First-principles data

1. tetragonal Ba2ZrTiO6 [P4/mmm, tetragonal], +3% axial strain in the [001] direction: LDA (remark: doubtful) directionally averaged hole effective mass (harmonic mean) 1.372 mₑ
2. orthorhombic ordered InP0.4As0.6 [Imm2, orthorhombic]: r²SCAN directionally averaged hole effective mass (harmonic mean) 0.079 mₑ
3. hexagonal ordered Sn0.5Si0.5C [P6_3mc, hexagonal], [1-100]–[0001] shear strain: +1.5%: GGA-PBE directionally averaged hole effective mass (harmonic mean) 0.474 mₑ, strain energy Es 0.889 meV atom⁻¹, shear stress τ 1.383 GPa
4. rhombohedral Cd2SnGeO6 [R3, rhombohedral]: GGA-PBEsol directionally averaged hole effective mass (harmonic mean) 1.998 mₑ
5. monoclinic K4AgAuBi2 [C2/m, monoclinic], under biaxial strain of +0.5% in the (100) plane: r²SCAN directionally averaged hole effective mass (harmonic mean) 1.247 mₑ, strain energy Es 0.138 meV atom⁻¹, ⟨σ∥⟩ (tension positive) 0.123 GPa
6. BaPbTi2O6 [Amm2]: GGA-PBE (remark: doubtful) directionally averaged hole effective mass (harmonic mean) 1.465 mₑ
7. hexagonal AgAuSc2O4 [P-6m2, hexagonal]: GGA-PBEsol directionally averaged hole effective mass (harmonic mean) 0.539 mₑ, arithmetic mean of the Voigt and Reuss shear moduli 41.73 GPa, aggregate Young's modulus Y (VRH) 114.1 GPa, C11 210.9 GPa, C12 72.41 GPa
8. tetragonal Rb2InAlSe4 [I-42m, tetragonal]: LDA directionally averaged hole effective mass (harmonic mean) 0.553 mₑ
9. monoclinic MgCdGe2O4 [Pm, monoclinic], lattice parameters set to MgCdSn2O4 values: GGA-PBE directionally averaged hole effective mass (harmonic mean) 1.059 mₑ
10. K2Zn3P2Br2 [Ima2], +3% shear strain between [001] and [100]: GGA-PBE directionally averaged hole effective mass (harmonic mean) 1.145 mₑ, strain energy Es -0.085 meV atom⁻¹, shear stress τ -0.044 GPa
11. rhombohedral CuScSn2O6 [R3, rhombohedral]: LDA+U (remark: doubtful) directionally averaged hole effective mass (harmonic mean) 2.348 mₑ
12. cubic Li5AsO [F-43m, cubic]: GGA-PBEsol directionally averaged hole effective mass (harmonic mean) 0.222 mₑ
13. CuPt-ordered Ga2PAs [R3m]: PBE+SOC directionally averaged hole effective mass (harmonic mean) 0.144 mₑ
14. rhombohedral Zn3InGaO6 [R3m, rhombohedral], under biaxial strain of +3.6% in the (0001) plane: GGA-PBEsol (remark: doubtful: the differences between the cells may be largely numerical noise or rounding) directionally averaged hole effective mass (harmonic mean) 0.960 mₑ
15. AlIn2Ga3N6 [Cm], +1.5% uniaxial strain along [100], other dimensions held: WC directionally averaged hole effective mass (harmonic mean) 0.314 mₑ
16. tetragonal CaPbTi2O6 [P4mm, tetragonal]: GGA-PBE directionally averaged hole effective mass (harmonic mean) 0.796 mₑ
17. monoclinic La2GeSiO7 [Cm, monoclinic], lattice parameters set to In2GeSiO7 values: GGA-PBEsol directionally averaged hole effective mass (harmonic mean) 2.218 mₑ
18. monoclinic diiodine pentoxide (I2O5) [P2_1/c, monoclinic]: r²SCAN (remark: doubtful) directionally averaged hole effective mass (harmonic mean) 2.321 mₑ
19. cubic Ag2LiScCl6 [Fm-3m, cubic]: GGA-PBE (remark: doubtful) directionally averaged hole effective mass (harmonic mean) 1.468 mₑ
20. tetragonal NaLaHf2O6 [P4/mmm, tetragonal]: r²SCAN (remark: doubtful) directionally averaged hole effective mass (harmonic mean) 1.607 mₑ
21. cubic strontium stannate: LDA (remark: doubtful) directionally averaged hole effective mass (harmonic mean) 0.988 mₑ
22. orthorhombic AlB7N8 [Pmm2, orthorhombic]: rev-vdW-DF2 (remark: doubtful) directionally averaged hole effective mass (harmonic mean) 1.264 mₑ
23. cubic BaTiO3 [Pm-3m], +0.75% biaxial strain in the (001) plane: optB88-vdW (remark: doubtful) directionally averaged hole effective mass (harmonic mean) 1.144 mₑ
24. Ag2TaNbO6 [R3], +1.5% biaxial strain in the (0001) plane: GGA-PBEsol directionally averaged hole effective mass (harmonic mean) 2.168 mₑ, strain energy Es 3.586 meV atom⁻¹, ⟨σ∥⟩ (tension positive) 3.407 GPa